wurtzite-type GaN with calcium substituted on 16.7% and niobium on 8.33% of the cation sites, zero stress, single Ga₃₆Ca₈Nb₄N₄₈ SQS, homogeneous polarization switching via the nonpolar h-BN-like phase by LDA (remark: not checked against measurements) => barrier height for polarization switching 297.3 meV per formula unit, energy difference between the reversed and initial states at fixed dopant positions 16.3 meV per formula unit, switched charge density along c divided by two (Ps) 124.9 μC/cm2
strontium-doped wurtzite Zn₀.₆₇Mg₀.₃₃O (4.17% of cation sites), zero stress, single Zn₃₀Mg₁₆Sr₂O₄₈ SQS, homogeneous polarization switching via the nonpolar h-BN-like phase by r²SCAN+rVV10 (remark: not checked against measurements) => barrier height for polarization switching 60.0 meV per formula unit, energy difference between the reversed and initial states at fixed dopant positions 0.9 meV per formula unit, switched charge density along c divided by two (Ps) 79.6 μC/cm2
polar orthorhombic (Pca21) Hf0.5Zr0.5O2 with Be on 3.12% of the cation sites and compensating vacancies on 1.56% of the O sites, (111) film at +2% biaxial strain, one quasi-random Zr16Hf15BeO63 cell, uniform polarization reversal with oxygen crossing the cation planes, through Pbcm by HSE06 on r²SCAN+rVV10 geometries (remark: not checked against measurements) => barrier height for polarization switching 184.7 meV per formula unit
Pca2₁ ZrO₂ with 3.12% Zn on cation sites, compensated by vacancies on 1.56% of O sites, (001)-oriented film at -2% epitaxial strain, biaxial, one Zr₃₁ZnO₆₃ special quasirandom structure, uniform switching through the Pbcm phase, oxygen ions passing through the cation planes by r²SCAN+rVV10 (remark: not checked against measurements) => barrier height for polarization switching 115.0 meV per formula unit, energy difference between the reversed and initial states at fixed dopant positions 0.0 meV per formula unit, switched charge density along c divided by two (Ps) 63.6 μC/cm2
Pca2₁ HfO₂ with 6.25% Er on cation sites, compensated by vacancies on 1.56% of O sites, (111)-oriented film at +2% epitaxial strain, biaxial, one Hf₃₀Er₂O₆₃ special quasirandom structure, uniform switching through the Pbcm phase, oxygen ions passing through the cation planes by HSE06 on r²SCAN+rVV10 geometries (remark: not checked against measurements) => barrier height for polarization switching 202.8 meV per formula unit
o-ZrO₂ (Pca2_1) anion-doped with Se on 3.12% of the anion sublattice, zero stress, Zr₃₂O₆₂Se₂ supercell, homogeneous switching with the polar and spacer layers exchanging roles by HSE06 on r²SCAN+rVV10 geometries (remark: not checked against measurements) => barrier height for polarization switching 72.9 meV per formula unit
calcium-doped wurtzite Zn₀.₆₇Mg₀.₃₃O (4.17% of cation sites), fully relaxed, one Zn₃₀Mg₁₆Ca₂O₄₈ SQS, lowest unconstrained polarization switching pathway found for 48 f.u. by PBEsol (remark: not checked against measurements; its saddle is one of uniform reversal) => barrier height for polarization switching 52.4 meV per formula unit
polar o-phase (Pca21) ZrO₂ containing uncompensated O vacancies at a site concentration of 3.12%, (111) orientation, -2% equibiaxial strain, Zr₃₂O₆₂ simulation cell, homogeneous switching through the tetragonal (T) phase by PBEsol (remark: not checked against measurements) => barrier height for polarization switching 38.1 meV per formula unit, energy difference between the reversed and initial states at fixed dopant positions -2.2 meV per formula unit, switched charge density along c divided by two (Ps) 61.5 μC/cm2
wurtzite-type AlN with calcium substituted on 16.7% and germanium on 16.7% of the cation sites, fully relaxed, one Al₃₂Ca₈Ge₈N₄₈ SQS, lowest unconstrained polarization switching pathway found for 48 f.u. by LDA (remark: not checked against measurements) => barrier height for polarization switching 60.8 meV per formula unit
wurtzite-type GaN with zinc substituted on 37.5% and molybdenum on 12.5% of the cation sites, fully relaxed, one Ga₂₄Zn₁₈Mo₆N₄₈ SQS, lowest unconstrained polarization switching pathway found for 48 f.u. by r2SCAN (remark: not checked against measurements; a structure wasn't relaxed in its final electronic state; a structure has almost no gap, so the k-mesh may be too coarse; sensitive to the k-mesh or electronic state) => barrier height for polarization switching 75.6 meV per formula unit
polar orthorhombic (Pca21) HfO2 with Gd on 12.5% of the cation sites and F on 6.25% of the anion sites, stress-free, one quasi-random Hf28Gd4O60F4 cell, uniform polarization reversal with the polar and spacer layers swapping roles by LDA (remark: not checked against measurements; another path to the same state is lower) => barrier height for polarization switching 153.0 meV per formula unit
Ce-substituted Pca2₁ ZrO₂, 12.5% of cation sites, uniform switching with polar-spacer interchange, (001) film, ε_biax = 0%, one quasirandom Zr₂₈Ce₄O₆₄ cell by LDA (remark: not checked against measurements) => barrier height for polarization switching 19.0 meV per formula unit, energy difference between the reversed and initial states at fixed dopant positions 5.2 meV per formula unit, switched charge density along c divided by two (Ps) 48.6 μC/cm2
o-ZrO₂ (Pca2_1) anion-doped with S on 6.25% of the anion sublattice, stress-free conditions, Zr₃₂O₆₀S₄ computational cell, concerted polarization reversal of the whole cell via the tetragonal state by PBEsol (remark: not checked against measurements; the tetragonal structure is distorted) => barrier height for polarization switching 97.5 meV per formula unit, energy difference between the reversed and initial states at fixed dopant positions 0.0 meV per formula unit, switched charge density along c divided by two (Ps) 65.5 μC/cm2
Pca2₁ Hf₀.₇₅Zr₀.₂₅O₂ with 3.12% Mg on cation sites, compensated by vacancies on 1.56% of O sites, zero stress, single Hf₂₃Zr₈MgO₆₃ SQS, homogeneous polarization switching via the tetragonal phase by PBEsol (remark: not checked against measurements) => barrier height for polarization switching 54.0 meV per formula unit, energy difference between the reversed and initial states at fixed dopant positions 8.3 meV per formula unit, switched charge density along c divided by two (Ps) 50.6 μC/cm2
FE-phase ZrO₂ (Pca21) with [Al] = 6.25% of cation sites, compensating [V_O] = 1.56% of O sites and the dopants filling consecutive cation c-planes one by one, unclamped Zr₃₀Al₂O₆₃ supercell, homogeneous polarization inversion via centrosymmetric Pbcm, O shifting across the cation planes by r²SCAN+rVV10 (remark: not checked against measurements) => barrier height for polarization switching 104.0 meV per formula unit, energy difference between the reversed and initial states at fixed dopant positions -0.1 meV per formula unit, switched charge density along c divided by two (Ps) 69.9 μC/cm2
Pca2₁ HfO₂ with 6.25% Tm on cation sites, compensated by vacancies on 1.56% of O sites, zero pressure, single Hf₃₀Tm₂O₆₃ SQS realization, uniform (no nucleation or domain walls) switching via Pbcm with through-plane O displacement past the cations by r²SCAN+rVV10 (remark: not checked against measurements) => barrier height for polarization switching 166.0 meV per formula unit, energy difference between the reversed and initial states at fixed dopant positions 2.8 meV per formula unit, switched charge density along c divided by two (Ps) 67.2 μC/cm2
Pca2₁ Hf₀.₇₅Zr₀.₂₅O₂ with 6.25% Ba on cation sites, compensated by vacancies on 3.12% of O sites, zero pressure, single Hf₂₃Zr₇Ba₂O₆₂ SQS realization, uniform (no nucleation or domain walls) switching via Pbcm with through-plane O displacement past the cations by PBEsol (remark: not checked against measurements) => barrier height for polarization switching 130.1 meV per formula unit, energy difference between the reversed and initial states at fixed dopant positions -2.7 meV per formula unit, switched charge density along c divided by two (Ps) 61.0 μC/cm2
La/F co-substituted polar orthorhombic Hf₀.₅Zr₀.₅O₂, La at 3.12% of the cation sublattice and F at 1.56% of the anion sublattice, fully relaxed, one Zr₁₆Hf₁₅LaO₆₃F SQS, lowest unconstrained polarization switching pathway found for 32 f.u. by HSE06 on r²SCAN+rVV10 geometries (remark: not checked against measurements) => barrier height for polarization switching 57.0 meV per formula unit
Pca2₁ ZrO₂ with 6.25% Ho on cation sites, compensated by vacancies on 1.56% of O sites, fully relaxed, one Zr₃₀Ho₂O₆₃ SQS, lowest unconstrained polarization switching pathway found for 32 f.u. by PBEsol (remark: not checked against measurements) => barrier height for polarization switching 27.0 meV per formula unit
Al/H co-substituted polar orthorhombic ZrO₂, Al at 3.12% of the cation sublattice and H at 1.56% of the anion sublattice, fully relaxed, one Zr₃₁AlO₆₃H SQS, lowest unconstrained polarization switching pathway found for 32 f.u. by PBEsol (remark: not checked against measurements) => barrier height for polarization switching 33.4 meV per formula unit
Pca2₁ HfO₂ with 6.25% Sr on cation sites, compensated by vacancies on 3.12% of O sites, (001)-oriented film at +2% epitaxial strain, biaxial, one Hf₃₀Sr₂O₆₂ special quasirandom structure, uniform switching through the Pbcm phase, oxygen ions passing through the cation planes by LDA (remark: not checked against measurements) => barrier height for polarization switching 138.8 meV per formula unit, energy difference between the reversed and initial states at fixed dopant positions 0.0 meV per formula unit, switched charge density along c divided by two (Ps) 64.3 μC/cm2
wurtzite-type GaN with beryllium substituted on 4.17% and titanium on 4.17% of the cation sites, fully relaxed, one Ga₄₄Be₂Ti₂N₄₈ SQS, lowest unconstrained polarization switching pathway found for 48 f.u. by LDA (remark: not checked against measurements) => barrier height for polarization switching 113.8 meV per formula unit
wurtzite-type GaN with calcium substituted on 16.7% and zirconium on 16.7% of the cation sites, (0001) layer, -2% biaxial strain, one quasi-random Ga₃₂Ca₈Zr₈N₄₈ structure, lowest polarization-inversion path found with no constraint on the path, 48 formula units by PBEsol (remark: not checked against measurements) => barrier height for polarization switching 62.6 meV per formula unit
polar orthorhombic (Pca21) HfO2 with Sr on 6.25% of the cation sites and Ta on 12.5% of the cation sites, stress-free, one quasi-random Hf26Ta4Sr2O64 cell, uniform polarization reversal through the tetragonal structure by r2SCAN (remark: not checked against measurements) => barrier height for polarization switching 57.7 meV per formula unit, energy difference between the reversed and initial states at fixed dopant positions -16.3 meV per formula unit, switched charge density along c divided by two (Ps) 48.2 μC/cm2
Al,P-codoped polar orthorhombic Hf₀.₅Zr₀.₅O₂ (Pca2₁) with 3.12% Al and 3.12% P on the cation sites, zero stress, single Hf₁₅Zr₁₅AlPO₆₄ SQS, homogeneous polarization switching via the tetragonal phase by LDA (remark: not checked against measurements; the tetragonal structure is distorted) => barrier height for polarization switching 41.8 meV per formula unit, energy difference between the reversed and initial states at fixed dopant positions 15.5 meV per formula unit, switched charge density along c divided by two (Ps) 48.5 μC/cm2
polar orthorhombic (Pca21) ZrO₂ with N on 3.12% of the anion sites and compensating vacancies on 1.56% of the O sites, (001) orientation, -2% equibiaxial strain, Zr₃₂O₆₁N₂ simulation cell, homogeneous switching through the tetragonal (T) phase by r²SCAN+rVV10 (remark: not checked against measurements) => barrier height for polarization switching 33.9 meV per formula unit, energy difference between the reversed and initial states at fixed dopant positions 14.5 meV per formula unit, switched charge density along c divided by two (Ps) 55.1 μC/cm2
wurtzite-type AlN with gallium substituted on 12.5% and gadolinium on 12.5% of the cation sites, fully relaxed, one Al₃₆Ga₆Gd₆N₄₈ SQS, lowest unconstrained polarization switching pathway found for 48 f.u. by LDA (remark: not checked against measurements) => barrier height for polarization switching 73.3 meV per formula unit
Sn-substituted Pca2₁ HfO₂, 6.25% of cation sites, (111)-oriented film at 0% epitaxial strain, biaxial, one Hf₃₀Sn₂O₆₄ special quasirandom structure, uniform switching through the Pbcm phase, oxygen ions passing through the cation planes by PBEsol (remark: not checked against measurements) => barrier height for polarization switching 171.4 meV per formula unit, energy difference between the reversed and initial states at fixed dopant positions 0.2 meV per formula unit, switched charge density along c divided by two (Ps) 69.2 μC/cm2
wurtzite-type Al₀.₇₅Sc₀.₂₅N with calcium substituted on 4.17% and hafnium on 4.17% of the cation sites, fully relaxed, one Al₃₂Sc₁₂Hf₂Ca₂N₄₈ SQS, lowest unconstrained polarization switching pathway found for 48 f.u. by r²SCAN+rVV10 (remark: not checked against measurements) => barrier height for polarization switching 66.6 meV per formula unit
(C, O)-codoped wurtzite AlN (2.08% and 2.08% of anion sites, respectively), σ = 0, Al₄₈CN₄₆O cell, lowest unconstrained +P → −P path found for 48 f.u. by PBEsol (remark: not checked against measurements) => barrier height for polarization switching 78.1 meV per formula unit
wurtzite-type ZnO with sodium substituted on 4.17% and gallium on 4.17% of the cation sites, zero stress, single Zn₄₄Na₂Ga₂O₄₈ SQS, homogeneous polarization switching via the nonpolar h-BN-like phase by PBEsol (remark: not checked against measurements) => barrier height for polarization switching 109.2 meV per formula unit, energy difference between the reversed and initial states at fixed dopant positions 1.8 meV per formula unit, switched charge density along c divided by two (Ps) 84.8 μC/cm2
Pca2₁ HfO₂ with 6.25% Y on cation sites, compensated by vacancies on 1.56% of O sites, uniform switching with polar-spacer interchange, (111) film, ε_biax = 0%, one quasirandom Hf₃₀Y₂O₆₃ cell by PBEsol (remark: not checked against measurements) => barrier height for polarization switching 60.8 meV per formula unit, energy difference between the reversed and initial states at fixed dopant positions 16.5 meV per formula unit, switched charge density along c divided by two (Ps) 49.2 μC/cm2